Crystal & Symmetry & System & Method & Remark & Result \\
\hline
TiPt₈ & I4/mmm & r2SCAN structure & HSE06 + Boltzmann transport with a constant mean free path & the same calculation in r2SCAN missed its lab check; the mean Hall coefficient's sign depends on the scattering that is assumed & ordinary weak-field Hall coefficient at 295 K (negative if electron-like) (field along a) 0.156 ×10⁻¹⁰ m³/C; ordinary weak-field Hall coefficient at 295 K (negative if electron-like) (field along c) 0.082 ×10⁻¹⁰ m³/C; ordinary weak-field Hall coefficient at 295 K (negative if electron-like) (averaged over directions) 0.132 ×10⁻¹⁰ m³/C \\
CoSb2 & Pnnm & r2SCAN structure, axes c < a < b & r²SCAN with spin–orbit coupling + Boltzmann transport with a constant relaxation time & the same calculation in r2SCAN missed its lab check on Hall coefficients for a constant mean free path; a component's sign depends on the scattering that is assumed; so anisotropic that a polycrystal's value can lie far from the mean & ordinary weak-field Hall coefficient at 295 K (negative if electron-like) (field along a) -1.76 ×10⁻¹⁰ m³/C; ordinary weak-field Hall coefficient at 295 K (negative if electron-like) (field along b) -1.81 ×10⁻¹⁰ m³/C; ordinary weak-field Hall coefficient at 295 K (negative if electron-like) (field along c) 7.07 ×10⁻¹⁰ m³/C; ordinary weak-field Hall coefficient at 295 K (negative if electron-like) (averaged over directions) 1.17 ×10⁻¹⁰ m³/C \\
Ti3B4 & Immm & r2SCAN structure, axes a < b < c & r²SCAN + Boltzmann transport with a constant relaxation time & this method missed its lab check on Hall coefficients for a constant mean free path; so anisotropic that a polycrystal's value can lie far from the mean & ordinary weak-field Hall coefficient at 295 K (negative if electron-like) (field along a) 0.844 ×10⁻¹⁰ m³/C; ordinary weak-field Hall coefficient at 295 K (negative if electron-like) (field along b) 0.484 ×10⁻¹⁰ m³/C; ordinary weak-field Hall coefficient at 295 K (negative if electron-like) (field along c) 0.022 ×10⁻¹⁰ m³/C; ordinary weak-field Hall coefficient at 295 K (negative if electron-like) (averaged over directions) 0.450 ×10⁻¹⁰ m³/C \\
LiMo6S8 & R-3 & r2SCAN structure & LAK + Boltzmann transport with a constant relaxation time & the same calculation in r2SCAN missed its lab check on Hall coefficients for a constant mean free path & ordinary weak-field Hall coefficient at 295 K (negative if electron-like) (field along a) 1.99 ×10⁻¹⁰ m³/C; ordinary weak-field Hall coefficient at 295 K (negative if electron-like) (field along c) 2.04 ×10⁻¹⁰ m³/C; ordinary weak-field Hall coefficient at 295 K (negative if electron-like) (averaged over directions) 2.00 ×10⁻¹⁰ m³/C \\
epsilon-hafnium dihydride & I4/mmm & - & PBEsol + Boltzmann transport with electron-phonon scattering & the same calculation in r2SCAN missed its lab check on Hall coefficients for a constant mean free path & ordinary weak-field Hall coefficient at 295 K (negative if electron-like) (field along a) -5.61 ×10⁻¹⁰ m³/C; ordinary weak-field Hall coefficient at 295 K (negative if electron-like) (field along c) -11.8 ×10⁻¹⁰ m³/C; ordinary weak-field Hall coefficient at 295 K (negative if electron-like) (averaged over directions) -7.68 ×10⁻¹⁰ m³/C; phonon-limited Hall mobility at 295 K (from the means over directions) 66 cm²/(V s) \\
Li₃Zn₂Sn₄ & P6₃/mmc & r2SCAN structure & r²SCAN + Boltzmann transport with a constant relaxation time & this method missed its lab check on Hall coefficients for a constant mean free path & ordinary weak-field Hall coefficient at 295 K (negative if electron-like) (field along a) 16.1 ×10⁻¹⁰ m³/C; ordinary weak-field Hall coefficient at 295 K (negative if electron-like) (field along c) 14.4 ×10⁻¹⁰ m³/C; ordinary weak-field Hall coefficient at 295 K (negative if electron-like) (averaged over directions) 15.5 ×10⁻¹⁰ m³/C \\
SrPd₂Ge₂ & I4/mmm & r2SCAN structure & PBEsol + Boltzmann transport with a constant mean free path & the same calculation in r2SCAN missed its lab check & ordinary weak-field Hall coefficient at 295 K (negative if electron-like) (field along a) 0.180 ×10⁻¹⁰ m³/C; ordinary weak-field Hall coefficient at 295 K (negative if electron-like) (field along c) 0.846 ×10⁻¹⁰ m³/C; ordinary weak-field Hall coefficient at 295 K (negative if electron-like) (averaged over directions) 0.402 ×10⁻¹⁰ m³/C \\
Lu₃Ir₃Ga₈ & Immm & r2SCAN structure, axes a < b < c & HSE06 + Boltzmann transport with a constant mean free path & the same calculation in r2SCAN missed its lab check; the mean Hall coefficient's sign depends on the scattering that is assumed; so anisotropic that a polycrystal's value can lie far from the mean & ordinary weak-field Hall coefficient at 295 K (negative if electron-like) (field along a) -3.11 ×10⁻¹⁰ m³/C; ordinary weak-field Hall coefficient at 295 K (negative if electron-like) (field along b) 3.83 ×10⁻¹⁰ m³/C; ordinary weak-field Hall coefficient at 295 K (negative if electron-like) (field along c) 1.04 ×10⁻¹⁰ m³/C; ordinary weak-field Hall coefficient at 295 K (negative if electron-like) (averaged over directions) 0.587 ×10⁻¹⁰ m³/C \\
Ru2Si & Pnma & r2SCAN structure, axes b < a < c & PBEsol + Boltzmann transport with a constant relaxation time & the same calculation in r2SCAN missed its lab check on Hall coefficients for a constant mean free path; a component's sign depends on the scattering that is assumed & ordinary weak-field Hall coefficient at 295 K (negative if electron-like) (field along a) 3.30 ×10⁻¹⁰ m³/C; ordinary weak-field Hall coefficient at 295 K (negative if electron-like) (field along b) 1.18 ×10⁻¹⁰ m³/C; ordinary weak-field Hall coefficient at 295 K (negative if electron-like) (field along c) 0.526 ×10⁻¹⁰ m³/C; ordinary weak-field Hall coefficient at 295 K (negative if electron-like) (averaged over directions) 1.67 ×10⁻¹⁰ m³/C \\
Ru₂B₃ & P6₃/mmc & r2SCAN structure & PBEsol + Boltzmann transport with a constant mean free path & the same calculation in r2SCAN missed its lab check; a component's sign depends on the scattering that is assumed & ordinary weak-field Hall coefficient at 295 K (negative if electron-like) (field along a) 3.91 ×10⁻¹⁰ m³/C; ordinary weak-field Hall coefficient at 295 K (negative if electron-like) (field along c) -1.16 ×10⁻¹⁰ m³/C; ordinary weak-field Hall coefficient at 295 K (negative if electron-like) (averaged over directions) 2.22 ×10⁻¹⁰ m³/C \\
LaIr₂B₂C & I4/mmm & r2SCAN structure & HSE06 + Boltzmann transport with a constant mean free path & the same calculation in r2SCAN missed its lab check & ordinary weak-field Hall coefficient at 295 K (negative if electron-like) (field along a) 3.61 ×10⁻¹⁰ m³/C; ordinary weak-field Hall coefficient at 295 K (negative if electron-like) (field along c) 2.52 ×10⁻¹⁰ m³/C; ordinary weak-field Hall coefficient at 295 K (negative if electron-like) (averaged over directions) 3.24 ×10⁻¹⁰ m³/C \\
LaRhGe₂ & Cmcm & r2SCAN structure, axes c < a < b & HSE06 + Boltzmann transport with a constant relaxation time & the same calculation in r2SCAN missed its lab check on Hall coefficients for a constant mean free path; a component's sign depends on the scattering that is assumed; so anisotropic that a polycrystal's value can lie far from the mean & ordinary weak-field Hall coefficient at 295 K (negative if electron-like) (field along a) 3.90 ×10⁻¹⁰ m³/C; ordinary weak-field Hall coefficient at 295 K (negative if electron-like) (field along b) 0.271 ×10⁻¹⁰ m³/C; ordinary weak-field Hall coefficient at 295 K (negative if electron-like) (field along c) 1.37 ×10⁻¹⁰ m³/C; ordinary weak-field Hall coefficient at 295 K (negative if electron-like) (averaged over directions) 1.85 ×10⁻¹⁰ m³/C \\